First-principles data

KFe2As2(101) slab (I4/mmm, No. 139), 7.2 Å thick by CHGNet 0.3.0 (machine-learned potential) => surface energy 0.56 J m⁻²
eta-AuSn4 (Ccce), (001) surface, 13.0 Å film by r2SCAN meta-GGA => surface energy 0.47 J m⁻²
Zn4S3Se(010) slab (Cm, No. 8), 5.9 Å thick by DFT-LDA (remark: doubtful: it includes the strain energy of another functional's geometry) => surface energy 0.70 J m⁻²
LiAlO2(001) slab (P41212, No. 92), 7.8 Å thick by LAK (remark: doubtful: it includes the strain energy of another functional's geometry) => surface energy 1.88 J m⁻²
BiP(11-20) slab (R3m, No. 160), 12.2 Å thick by PW91 (remark: doubtful: it includes the strain energy of another functional's geometry) => surface energy 0.41 J m⁻²
Li4CdP2 (R-3m), (11-20) surface, 8.7 Å film by r2SCAN meta-GGA (remark: doubtful: it includes the strain energy of another functional's geometry) => surface energy 0.54 J m⁻²
Bi2O2Se(101) slab (I4/mmm, No. 139), 11.2 Å thick by PBE+D3(BJ) (remark: doubtful: it includes the strain energy of another functional's geometry) => surface energy 0.70 J m⁻²
Ca2Au2Pb(100) slab (P4/mbm, No. 127), 3.9 Å thick by PET-MAD-S 1.6 (machine-learned potential) => surface energy 0.85 J m⁻²
TiSi(100) slab (Cmmm, No. 65), 9.0 Å thick by DFT (PBEsol) => surface energy 1.79 J m⁻²
In3AsSb2(010) slab (Imm2, No. 44), 20.3 Å thick by revTPSS (remark: doubtful: it includes the strain energy of another functional's geometry) => surface energy 0.38 J m⁻²
dhcp Co(10-10) slab, 6.5 Å thick by PET-OMat-S (machine-learned potential) => surface energy 2.28 J m⁻²; vs experimental value: Co (Fm-3m): mean surface energy 2.282 J/m² (high temperature, near melting point)
CuYOS(11-20) slab (R3m, No. 160), 9.5 Å thick by WC (remark: doubtful: it includes the strain energy of another functional's geometry) => surface energy 0.98 J m⁻²
beta-SbO2(001) slab, 9.1 Å thick by rSCAN (remark: doubtful: it includes the strain energy of another functional's geometry) => surface energy 1.79 J m⁻²
LiBC5 (Amm2), (010) surface, 3.8 Å film by RPBE (remark: doubtful: it includes the strain energy of another functional's geometry) => surface energy 3.32 J m⁻²
AgCuNiSn(110) slab (F-43m, No. 216), 6.6 Å thick by DFT (PBE) => surface energy 0.89 J m⁻²
Li4Cl3Br(010) slab (C2/m, No. 12), 7.3 Å thick by DFT (PBE) (remark: doubtful: it includes the strain energy of another functional's geometry) => surface energy 0.29 J m⁻²